Computed values

The band of the bend of OH bonded to Hf and Si (one mode per cell) at the reacting site before the step O-H* + O-HfI3* → (O)2HfI2* + HI (earlier: HfI4 binds at O-H and loses I as HI) on amorphous SiO2 surface model (OH coverage = 4.1 nm⁻²) (1.5 nm² cell) was studied in r2SCAN+rVV10 (remark: not checked against measurements; one small patch, and a learned potential made the glass), where its infrared band strength per cell for out-of-plane polarisation equals 43 km/mol.

thermal atomic layer deposition of Mo5Si3 from MoI4, followed by SiHCl3 and then H2, on the Si-terminated Mo5Si3(110) surface (doses: 10 Pa for 2 s then 100 Pa for 10 s then 100 Pa for 10 s, with 5 s purges) was studied in a mean-field microkinetic model on r2SCAN+rVV10//rev-vdW-DF2 (worse than guessing on published processes) (remark: this model missed its lab check; growth from the precursor alone may be false; some by-products' volatility is assumed; no growth of Mo5Si3; that may be false, as this functional puts deposition too far uphill), where its net Mo deposition per ALD cycle at 100 °C equals 0.00 atoms/nm², its net Si deposition per ALD cycle at 100 °C equals 0.00 atoms/nm², its net Mo deposition per ALD cycle at 200 °C equals 0.00 atoms/nm², its net Si deposition per ALD cycle at 200 °C equals 0.00 atoms/nm², its net Mo deposition per ALD cycle at 300 °C equals 0.00 atoms/nm² and its net Si deposition per ALD cycle at 300 °C equals 0.011 atoms/nm².

Within r²SCAN, an In atom (bonded to 5 O; to 6 O without the defect; 2.52 Å from the defect) at an O vacancy (charge +2; the missing O was bonded to 2 In and 1 Ga; nearest metals Ga at 2.0 Å, In at 2.0 Å, In at 2.5 Å, In at 3.4 Å and In at 3.4 Å) in amorphous indium gallium oxide with an atomic In:Ga ratio of 2:1 (remark: not checked against measurements; a learned potential made the glass; without the cell's charged background, about 0.2 eV higher per unit of positive charge; with the core hole its sign may differ) is found to have an initial-state In 1s binding energy relative to the average for indium in the defect-free film of 0.22 eV and an initial-state indium 1s core-electron binding energy minus that of the same atom without the defect of 0.40 eV.

Within HSE06+D3(BJ)//r2SCAN+rVV10, a 4-atom Ni cluster on bare Si(100), with buckled dimers (p(2×2)) (unreacted with the surface) (remark: the same calculation in r2SCAN+rVV10 missed its lab check; an atom lies within the surface; may include a change of the surface itself; the lowest form lies wholly beneath the top layer; rests on an intact structure that is metastable against reacting with the surface; the flat form may be barely stable, or a saddle; the flat form isn't level) is found to have an E_upright/heaped − E_flat of 1.65 eV.

Within optB88-vdW//rev-vdW-DF2, the loss of one Br atom from adsorbed MoO2Br2 to the Mo(110) surface, leaving MoO2Br* and Br*, at a zinc precoverage of 14.3 atoms per nm² (1.12 nm² cell) (remark: the same calculation in rev-vdW-DF2 missed its lab check on clean surfaces' barriers) is found to have an activation energy from the adsorbed reactant of 0.03 eV, an E_TS relative to the gas-phase reactant of -1.42 eV and a change in apparent activation energy relative to the clean surface, both measured from the gas phase of 3.70 eV.

A surface Zn atom (bonded to 3 S, and to Br of the adsorbate; 0.1 Å below the adsorbate-free surface's top heavy atom) beside reacted HBr (split into Br (on Zn) and H (on S)) on bare zinc-blende ZnS(110) (coverage 0.82 per nm²) was studied in r2SCAN on r2SCAN+rVV10 geometries (remark: other products may be lower), where its ground-state QTAIM charge of Zn equals 0.96 e and its final-state Bader charge of Zn, including the core-hole charge equals 1.45 e.

Within harmonic transition-state theory on RPBE//rev-vdW-DF2, the reaction MoOCl4* + SiCl3* → MoOCl3* + SiCl4* on Mo/Si-terminated tetragonal MoSi2(110) is found to have a log10 k_fwd (s⁻¹ per site, unit coverages) at 200 °C of 6.8, a log10 k_fwd (s⁻¹ per site, unit coverages) at 300 °C of 7.8, a log10 k_fwd (s⁻¹ per site, unit coverages) at 400 °C of 8.5 and a log10 of the site-normalized backward rate constant in s⁻¹ at unit coverages, 300 °C of 5.9.

C on N's site in wurtzite InN (P63mc) (neutral, 1 unpaired electron, 1e20 defects/cm³, averaged over directions) was studied in r2SCAN + T-matrix and Boltzmann transport (remark: this method missed its lab check; leaves out scattering by the defect's spin or reorientation; rough, as its electronic state depends on the k-points; sensitive to a small gap between the defect's levels), where its κ_L (300 K, defect mass perturbation only) equals 117 W/m·K and its lattice thermal conductivity κ_L at 300 K including only the force-constant perturbation of the defect equals 56.3 W/m·K.

Within PBEsol on r2SCAN geometries, vacancy-mediated migration of Y in molybdenum mononitride (Pnma, No. 62) (on Mo's site, paired with a vacancy of Mo, axes b < c < a) (remark: the same calculation in r2SCAN missed its lab check; the perfect host can distort, which makes this less sure; a structure wasn't relaxed in its final electronic state) is found to have a diffusion activation energy at constant vacancy concentration of 2.75 eV.

An O atom (bonded to 3 In and 1 Zn; 3.19 Å from the defect) at an O vacancy with one H 2.2 Å away (charge -1; as H on metal; the missing O was bonded to 2 Ga and 1 Zn; the metals nearest to the vacant site are Ga at 1.6 Å, Zn at 1.7 Å, Ga at 2.7 Å, Zn at 3.1 Å and Zn at 3.2 Å) in amorphous phase of In-Ga-Zn-O with 1:1:2 cation stoichiometry was studied in r²SCAN (remark: such values missed their lab check; a learned potential made the glass; metals trap two of the electrons, and in HSE06 such forms are almost never as stable as charge +1; includes a lasting rearrangement of the glass), where its ¹⁷O quadrupolar coupling constant C_Q equals 1.90 MHz and its quadrupolar asymmetry parameter η_Q equals 0.73.

Within LAK on r2SCAN geometries, a Ga atom (bonded to 4 O; 3.23 Å from the defect) at interstitial H (charge -1; as H on metal; nearest metals In at 1.8 Å, Ga at 2.9 Å, Ga at 3.0 Å, Ga at 3.2 Å and Ga at 3.3 Å) in amorphous indium gallium oxide with an atomic In:Ga ratio of 1:1 (remark: such values missed their lab check; a learned potential made the glass; usually not the lowest form at this charge) is found to have a nuclear quadrupole coupling constant C_Q of ⁷¹Ga of -16.7 MHz.

V_O near the SiO2/Si(110) interface (2.4 Å into the amorphous SiO2 from interface 1, at a site bonded to 2 Si) was studied in HISS (remark: one site in one model; not converged with the cell's size; the same calculation in HSE06 missed its lab check), where its effective electron correlation energy, U_eff, of the defect in charge state +1 equals -2.70 eV.

Within PBEsol ΔSCF on r2SCAN+rVV10 geometries, a surface O atom (bonded to H and 2 Zn; accepting an H bond from O; 0.2 Å above the adsorbate-free surface's top heavy atom) beside intact adsorbed H2O on (0001)-oriented wurtzite-phase ZnO, surface-hydroxylated to 5.6 bridging OH groups/nm² (coverage 0.92 per nm²) (remark: the slab has an unscreened polarization field; the slab's own field lowers the top's lines by roughly 0.2 eV against the substrate's; a bond of the surface opens) is found to have an O 1s core ionization energy (relative to the vacuum level of the surface with no adsorbate, calibrated using one experimental peak) of 534.54 eV and an O 1s CLS relative to the substrate component of 1.02 eV.

A C atom (in C3H9Si; bonded to 3 H and Si) of the adsorbed product of the step SiMe3(NMe2) → SiMe3* + NMe2* on bare Ru(0001) (coverage 0.99 per nm²) was studied in r2SCAN ΔSCF on r2SCAN+rVV10 geometries (remark: not checked against measurements; the product may have lower forms), where its core-level C 1s binding-energy shift (relative to C bonded to 3 H and Si in gaseous SiMe3(NMe2), after adding the adsorbate-free surface's work function) equals -0.94 eV, its initial-state C 1s CLS (ref.: C bonded to 3 H and Si in gas-phase DMATMS, work function Φ of the adsorbate-free surface added) equals 1.28 eV and its C 1s final-state shift relative to C bonded to 3 H and Si in gas-phase DMATMS (vacuum-referenced by adding the adsorbate-free surface's work function) equals -2.22 eV.

Within r2SCAN ΔSCF on r2SCAN+rVV10 geometries, a surface Al atom (bonded to 8 Al, and to O of the adsorbate; level with the adsorbate-free surface's top heavy atom; one of 2 alike) beside the adsorbed product of the step OMe* → H2C=O* + H* (earlier: OMe is adsorbed alone) on uncovered (111) face of aluminum (coverage 0.91 per nm²) (remark: its lab check passed, but had no case like this; the product may have lower forms) is found to have a BE(Al 2p3/2) relative to the Fermi edge with single-line experimental calibration of 73.12 eV, an Al 2p3/2 CLS relative to the substrate component of 0.47 eV, an initial-state contribution to the Al 2p3/2 core-level shift relative to the substrate peak of 0.39 eV and a core-hole screening contribution to the Al 2p3/2 BE shift relative to the substrate signal of 0.08 eV.

Within r2SCAN+rVV10//rev-vdW-DF2, the reaction Ti(N(CH3)2)3(NH2)(Cp)* → Ti(N(CH3)2)3(Cp)* + NH2* on N/Ti-terminated TiN(100) (remark: this method puts whole depositions too far uphill) is found to have a ΔE of reaction with adsorbates at infinite separation of -0.03 eV.

Within r2SCAN+rVV10, rock-salt GaN co-doped with 4.17 at.% Mg and 2.08 at.% Ta (cation basis) (stress-free, one quasi-random Ga45Mg2TaN48 cell) (remark: this method missed its lab check) is found to have an energy relative to the wurtzite phase of 791.2 meV per formula unit.

Within HSE, S in an interstitial position in disilicon dinitride oxide (Cmc2_1, No. 36) (in the lowest form on its migration path) (remark: not checked against measurements) is found to have a ΔV_rel (q = -2, E_F = E_V) of 14.4 Å³ and a charge-state -2 relaxation volume, Fermi level pinned to the conduction band edge of -4.1 Å³.

An O atom (bonded to 3 Ga at 1.91 to 1.98 Å) in amorphous gallium zinc oxide with an atomic Ga:Zn ratio of 5:1 (defect-free, quenched sample 8) was studied in HSE06 on r2SCAN geometries (remark: such values missed their lab check; a learned potential made the glass), where its ¹⁷O quadrupolar coupling constant C_Q equals 6.06 MHz.

Within r²SCAN, N on Se's site next to P on Se's site in 2H-WSe2 (P63/mmc) (2H polytype, at the measured lattice, charge 0, C1 symmetry, local vibrational mode: the highest of 7) is found to have a harmonic wavenumber shift Δν for ¹⁵N-for-¹⁴N substitution at the defect's nitrogen atom of -19.9 cm⁻¹.

Within r2SCAN ΔSCF on r2SCAN+rVV10 geometries, an I atom (bonded to In; accepting 2 H bonds from O; one of 3 alike) of intact adsorbed InI3 on hydroxylated α-Al2O3(0001), with 15.3 bridging OH per nm² (coverage 0.73 per nm²) (remark: not checked against measurements) is found to have an I 3d5/2 BE shift (reference: I attached to In in InI3 vapor) of -3.08 eV, an initial-state component of the I 3d5/2 binding energy shift with respect to I bound to In in gaseous InI3 of -2.27 eV and a final-state relaxation contribution to the I 3d5/2 chemical shift from iodine bonded to indium in the free InI3 molecule of -0.81 eV.

Within r2SCAN+rVV10, the etch reaction PbF2(s) + PMe3(g) → PbF2(PMe3)(g) of solid PbF2 (Fm-3m) is found to have an energy of the overall reaction per atom removed of 1.52 eV.

Within HSE, B on the Mg site paired with N on the O site in rock-salt magnesia (charge -1, spin 1/2, about Cs symmetry, nucleus: O with 5 Mg at 1.97 to 2.08 Å, 2.4 Å from the atom with the most spin, mean of 2 alike) (remark: this charge is never the stable one) is found to have an isotropic ¹⁷O hyperfine constant A_iso of -54.1 MHz, an A_dip(¹⁷O) (A∥ = A_iso + 2A_dip) of -5.85 MHz, a quadrupolar coupling constant χ of oxygen-17 of 0.88 MHz, an electric field gradient asymmetry parameter of 0.54, an atomic spin population (Voronoi partitioning) of 0.044 electrons and an atomic s spin population ρ_s (PAW sphere) of 0.006 electrons.

Within rev-vdW-DF2, the Sc_Cu defect 1.0 Å beneath the Al-terminated (001) surface of θ-CuAl2 (Sc relaxes off the site) (remark: this method missed its lab check on pure metals; a whole plane shifted sideways, so it may depend on the slab's size) is found to have a substitutional formation energy E_form (Sc supplied by solid scandium, Cu removed to solid copper) of 0.24 eV.